Computed values

| Compound | Space group | System | Method | Result |
|---|---|---|---|---|
| Al2RuHf | F-43m | - | PBEsol on HSE06 bands with spin–orbit coupling | electron mobility averaged over all directions at 300 K 355.3 cm²/Vs; μh (300 K, directional average) 186.2 cm²/Vs |
| CdI2-type hafnium(IV) sulfide | - | +1% (0001) biaxial strain | PBEsol on HSE06 bands with spin–orbit coupling | electron mobility averaged over all directions at 300 K 23.49 cm²/Vs; average in-plane electron mobility at 300 K (strain plane) 30.99 cm²/Vs; electron mobility μe normal to the strain plane at 300 K 8.484 cm²/Vs; μh (300 K, directional average) 20.63 cm²/Vs; average hole mobility in the strained plane at 300 K 8.667 cm²/Vs; mobility of holes along the normal to the strained plane at T = 300 K 44.56 cm²/Vs |
| disodium disulfide | P-6m2 | - | PBEsol on HSE06 bands with spin–orbit coupling | electron mobility averaged over all directions at 300 K 32.16 cm²/Vs; electron mobility in the ab plane at 300 K 11.61 cm²/Vs; μn (∥ c, T = 300 K) 73.25 cm²/Vs |
| AlGa2N3 | Imm2 | +1% (001) biaxial strain | PBEsol on HSE06 bands with spin–orbit coupling | electron mobility averaged over all directions at 300 K 1248 cm²/Vs; average in-plane electron mobility at 300 K (strain plane) 1250 cm²/Vs; electron mobility μe normal to the strain plane at 300 K 1243 cm²/Vs; μh (300 K, directional average) 59.44 cm²/Vs; average hole mobility in the strained plane at 300 K 59.09 cm²/Vs; mobility of holes along the normal to the strained plane at T = 300 K 60.13 cm²/Vs |
| InRbS2 | I4/mcm | - | PBEsol on HSE06 bands with spin–orbit coupling | electron mobility averaged over all directions at 300 K 102.2 cm²/Vs; electron mobility in the ab plane at 300 K 86.37 cm²/Vs; μn (∥ c, T = 300 K) 133.8 cm²/Vs |
| B2NP | Pmn21 | [100], [010] shear strain component = +1.8% | PBEsol on HSE06 bands with spin–orbit coupling | electron mobility averaged over all directions at 300 K 225.9 cm²/Vs; μh (300 K, directional average) 691.4 cm²/Vs |
| YSc2InN4 | I-4m2 | -0.8% biaxial strain in the (001) plane | PBEsol on HSE06 bands with spin–orbit coupling | electron mobility averaged over all directions at 300 K 280.1 cm²/Vs; average in-plane electron mobility at 300 K (strain plane) 385.9 cm²/Vs; electron mobility μe normal to the strain plane at 300 K 68.42 cm²/Vs; μh (300 K, directional average) 123.8 cm²/Vs; average hole mobility in the strained plane at 300 K 183.8 cm²/Vs; mobility of holes along the normal to the strained plane at T = 300 K 3.710 cm²/Vs |
| ordered Sc0.5In0.5N | R3m | ε_[0001] = +1.5%, uniaxial | PBEsol on HSE06 bands with spin–orbit coupling | electron mobility averaged over all directions at 300 K 892.0 cm²/Vs; longitudinal electron mobility (parallel to stress, 300 K) 702.6 cm²/Vs; mean electron mobility transverse to the applied stress at 300 K 986.7 cm²/Vs; μh (300 K, directional average) 27.34 cm²/Vs; longitudinal hole mobility μh (along the stress, T = 300 K) 4.622 cm²/Vs; mean hole mobility transverse to the applied stress at 300 K 38.70 cm²/Vs |